{"formula": "MgZr5N6", "sg": "P-3m1", "xc": "r2SCAN+rVV10", "volume [A^3/atom]": 11.8}
{"formula": "Ca2CoTaO6", "sg": "P21/m", "xc": "GGA-PBEsol", "crystal density [g/cc]": 6.29, "formation energy ΔEcp relative to the most competing phases [meV atom⁻¹]": 63}
{"formula": "hafnium silicon selenide (HfSiSe)", "sg": "P4/nmm, no. 129", "xc": "the Boltzmann equation for a metal (on r2SCAN's electron-phonon coupling, with PBEsol's spin-orbit correction)", "electron mean free path λ at 300 K (r2SCAN, with any SOC correction) [nm]": 21.5, "phonon contribution to the electrical resistivity at 300 K at the r2SCAN level, with any spin-orbit coupling (SOC) correction included [uOhm cm]": 17.71, "electrical resistivity of a square nanowire 8 nm wide at 300 K (r2SCAN, with any SOC correction) [uOhm cm]": 46.7, "electron transport relaxation time τtr at 300 K (Drude model, r2SCAN, incl. any SOC correction) [fs]": 30.7, "ρ_max/ρ_min over crystal directions": 9.01, "electron-phonon resistivity at 300 K along the direction of highest conductivity [uOhm cm]": 12.46}
{"formula": "ZnGaAlS₄", "sg": "I-4, no. 82", "xc": "r²SCAN", "volume [A^3/atom]": 20.9}
{"formula": "Sr5Ti5O13", "sg": "P-1", "case": "(011) surface", "xc": "r²SCAN", "work function Φ [eV]": 2.46}
{"formula": "Ga₂SiS", "sg": "I-42d, no. 122", "xc": "r²SCAN", "lattice thermal conductivity κa at 300 K from r2SCAN BTE calculations [W/m-K]": 12.84, "b-axis lattice thermal conductivity at 300 K from the Boltzmann transport equation with r2SCAN [W/m-K]": 12.84, "c-axis κ_lat at 300 K from first-principles Boltzmann transport (r²SCAN) [W/m-K]": 13.38, "phonon mean free path at 50% cumulative lattice thermal conductivity at 300 K (BTE, r2SCAN) [nm]": 179.5, "r2SCAN-BTE orientationally averaged lattice thermal conductivity at 300 K in the isotopically pure limit [W/m-K]": 13.21, "4ph scattering rate Γ_4ph normalised by the total rate for heat-carrying modes at 300 K (BTE with r2SCAN force constants) [%]": 9.2}
{"formula": "Mg2HgS3", "sg": "Fdd2", "xc": "HSE06, on the structure from r2SCAN+rVV10, of the electrons alone, at long wavelengths", "index of refraction calculated with HSE06": 2.163, "Δn (HSE06)": 0.009}
{"formula": "TmTaOs₂", "sg": "P4/mmm, no. 123", "xc": "r²SCAN", "remark": "4f levels left out", "calculated Eg [eV]": 0.00}
{"formula": "beta-molybdenum diboride", "xc": "r2SCAN+rVV10", "modulus of rigidity (G) [GPa]": 240, "elastic modulus (E) [GPa]": 574, "observed": "MoB2 (phase not stated): Young's modulus 569 GPa"}
{"formula": "Sc₅OsZn₄(1 0 5)", "sg": "P4/mmm, no. 123", "xc": "r²SCAN", "surface energy γ [J/m^2]": 1.57}
{"formula": "LuPtGe", "sg": "Pnma", "xc": "r²SCAN", "total magnetic moment per atom [μB per atom]": 0.00}
{"formula": "Ti₃Nb₂Mo", "sg": "P2₁/m, no. 11", "xc": "linear response in r2SCAN", "EPC constant λ calculated with r2SCAN": 0.80}
{"formula": "Zn₂NiTa₂O₈", "sg": "C2/c, no. 15", "xc": "r2SCAN with independent particles and HSE06's gap", "Abbe's number": 44.7, "difference in optical absorption threshold between polarizations [eV]": 0.07, "IPA optical dielectric constant": 4.06, "photovoltaic efficiency limit for an absorber thickness of 30 nm [%]": 0.0, "abs. coeff. (589 nm) [per μm]": 0.00}
{"formula": "Sc₃SnC(1 1 0)", "sg": "Pm-3m, no. 221", "xc": "r²SCAN", "work function Φ [eV]": 2.64}
{"formula": "Li₃Ni₄Cu(1 0 1)", "sg": "Pmna, no. 53", "xc": "r²SCAN", "surface energy γ [J/m^2]": 1.26}
{"formula": "Sc₆S₅", "sg": "C2/m, no. 12", "xc": "phonons alone in r2SCAN, at 300 K", "electron mean free path λ at 300 K (r2SCAN, with any SOC correction) [nm]": 5.0, "phonon contribution to the electrical resistivity at 300 K at the r2SCAN level, with any spin-orbit coupling (SOC) correction included [uOhm cm]": 63.84}
{"formula": "Hf3BN2", "sg": "Immm", "xc": "linear response in r2SCAN", "electron-phonon interaction constant λ": 0.42}
{"formula": "BaZr₄(AsO₄)₆", "sg": "R-3, no. 148", "xc": "r²SCAN", "total magnetic moment per atom [μB per atom]": 0.00}
{"formula": "Pd₁₄GaSn", "sg": "P4/mmm, no. 123", "xc": "r²SCAN", "incompressibility [GPa]": 178}
{"formula": "AgZn5", "sg": "P-62m", "xc": "r2SCAN+rVV10", "formation energy per atom [eV per atom]": -0.04}
{"formula": "AgCd₂AlSe₄", "sg": "Pmn2₁, no. 31", "xc": "HSE06", "total magnetic moment per atom [μB per atom]": 0.00}
{"formula": "Sr₂La₂O₅", "sg": "Cmce, no. 64", "xc": "Boltzmann equation in r2SCAN", "r2SCAN BTE coherent share of κ_lat at 300 K [%]": 25.06, "lattice thermal conductivity anisotropy κ_max/κ_min at 300 K (r2SCAN)": 1.22, "r2SCAN phonon thermal conductivity κph in the direction of poorest heat conduction at 300 K [W/m-K]": 1.88, "r2SCAN average phonon linewidth-to-frequency ratio at 300 K [%]": 4.7, "mean κ_lat at T = 300 K obtained by solving the phonon Boltzmann equation with r2SCAN force constants [W/m-K]": 2.15}
{"formula": "alpha-germanium monoselenide(0 0 1)", "xc": "r2SCAN+rVV10", "surface energy γ [J/m^2]": 0.35}
{"formula": "BeCdGe₂As₄", "sg": "I-4, no. 82", "xc": "r²SCAN", "crystal density [g/cc]": 5.24, "formation energy ΔEcp relative to the most competing phases [meV atom⁻¹]": 39, "cohesive energy of the solid [eV per atom]": 3.17}
{"formula": "YNiSi₂(1 1 0)", "sg": "Cmcm, no. 63", "case": "spin polarisation off", "xc": "r²SCAN", "surface energy γ [J/m^2]": 1.55}
{"formula": "CsMnH₃(21-30)", "sg": "P6₃/mmc, no. 194", "xc": "r²SCAN", "surface energy γ [J/m^2]": 0.27}
{"formula": "lacunar spinel AlMo₄S₈", "sg": "F-43m, no. 216", "xc": "time-dependent r2SCAN", "TDDFT principal electron energy-loss peak position [eV]": 23.1}
{"formula": "Fe₄Si", "sg": "I4/m, no. 87", "case": "spin polarisation off", "xc": "r²SCAN", "incompressibility [GPa]": 294}
{"formula": "Ti₅MoN₆(1 3 1)", "sg": "C2/m, no. 12", "xc": "r²SCAN", "surface energy γ [J/m^2]": 1.39}
{"formula": "ordered MgTe₀.₇₅Se₀.₂₅", "sg": "Pmn2₁, no. 31", "case": "gap: G0W0, wavelength: 589, thickness: 30", "xc": "G₀W₀@r2SCAN", "calculated G0W0 band gap used for the scissor correction of the spectrum [eV]": 4.19, "one-shot GW band gap [eV]": 4.19}
{"formula": "BaMnTeO₆(10-12)", "sg": "P-31c, no. 163", "xc": "r²SCAN", "surface energy γ [J/m^2]": 0.86}
{"formula": "TiTaN", "sg": "P3m1, no. 156", "xc": "r²SCAN", "crystal density [g/cc]": 10.52, "formation energy ΔEcp relative to the most competing phases [meV atom⁻¹]": 45, "cohesive energy of the solid [eV per atom]": 7.05, "electronic DOS g(EF) [per eV per atom]": 0.26}